compound & space group & case & functional & remark & work function φ [eV] & experiment \\
\hline
NiSi2 & P-3m1 & (0001) surface, 21.2 Å film & revPBE & - & 5.28 & NiSi2 (Fm-3m): work function = 5.03 eV \\
RePtS$_{2}$Te$_{2}$(110) & Imm2, No. 44 & slab thickness = 10.2 Å & PBEsol & - & 5.03 & - \\
TiAu$_{2}$(001) & I4/mmm, No. 139 & slab thickness = 4.2 Å & r2SCAN & - & 4.83 & - \\
palladium monosilicide (PdSi) & P2$_{1}$3, No. 198 & (001) surface, slab thickness = 9.7 Å & r2SCAN & - & 4.66 & - \\
ZrWTi$_{2}$C$_{4}$(11-20) & R-3m, No. 166 & slab thickness = 7.8 Å & r2SCAN+rVV10 & - & 3.89 & - \\
L10 NiFe & P4/mmm & (101) surface, 12.1 Å film & PBEsol & - & 5.05 & - \\
WMoC(010) & P2$_{1}$2$_{1}$2, No. 18 & slab thickness = 5.2 Å & PBE & - & 3.82 & - \\
HfSeTe & P3m1 & sheet, 2 layers & PBE & doubtful & 4.91 & - \\
B2 ScAg & Pm-3m & (110) surface, 7.3 Å film & PW91 & - & 3.06 & - \\
hcp Al & P63/mmc & (11-20) surface, 7.1 Å film & PBE & - & 4.12 & Al (Fm-3m): work function = 4.41 eV \\
Bi$_{3}$Se$_{4}$ & R-3m, No. 166 & two-dimensional crystal, N = 2 layers & LDA & - & 4.81 & - \\
PdNi3 & Pmmm & (110) surface, 4.1 Å film & PBEsol & - & 5.18 & - \\
CoCu(100) & C2/m, No. 12 & slab thickness = 16.4 Å & PBE & - & 4.83 & - \\
VW$_{3}$Si$_{8}$(010) & Immm, No. 71 & slab thickness = 7.9 Å & PBE & - & 4.41 & - \\
monoclinic cobalt monogermanide(100) & C2/m, No. 12 & slab thickness = 5.7 Å & PBEsol & - & 4.52 & - \\
PdNiSi$_{2}$(010) & Pmc2$_{1}$, No. 26 & slab thickness = 11.9 Å & AM05 & - & 4.21 & - \\
PtNiSi$_{2}$(010) & Pmc2$_{1}$, No. 26 & slab thickness = 17.2 Å & PBE & - & 4.72 & - \\
ZrSnSe$_{4}$ & C2/m, No. 12 & two-dimensional crystal, N = 2 layers & PBE+D3(BJ) & - & 5.86 & - \\
LiIn(110) & Pm-3m, No. 221 & slab thickness = 18.9 Å & optB86b-vdW & - & 3.65 & - \\
HfTi$_{2}$Fe(110) & P4/mmm, No. 123 & slab thickness = 8.4 Å & WC & doubtful & 4.16 & - \\
ordered In$_{0.5}$Ga$_{0.5}$O & - & two-dimensional crystal & PBEsol & doubtful & 4.52 & - \\
Pd2SiGe & Pmc21 & (010) surface, 6.2 Å film & PBEsol & - & 4.36 & - \\
Zr$_{2}$TaC$_{3}$(10-10) & P-3m1, No. 164 & slab thickness = 5.6 Å & PBEsol & - & 3.56 & - \\
PdTeSe & P3m1 & (11-20) surface, 9.8 Å film & BLYP & - & 4.36 & - \\